Computed values

CaCuF6 [R-3] by r²SCAN+D3(BJ)-ATM (remark: doubtful: the average over energy may be far from the value at the Fermi level itself, and can even change the other way) → density of states within about 0.2 eV of the Fermi energy 0.638 states/eV per atom
Ir4Ni [R-3m] by r²SCAN-L → density of states within about 0.2 eV of the Fermi energy 1.177 states/eV per atom
CoCu5 [P4/mmm], keeping the CoPt5 lattice by vdW-DF-C09 → density of states within about 0.2 eV of the Fermi energy 0.741 states/eV per atom, degree of spin polarisation around E_F -54.12 %, maximum local spin moment 1.811 μ_B
YIn2Te2S2 [Cm] by DFT (r2SCAN) → density of states within about 0.2 eV of the Fermi energy 0.296 states/eV per atom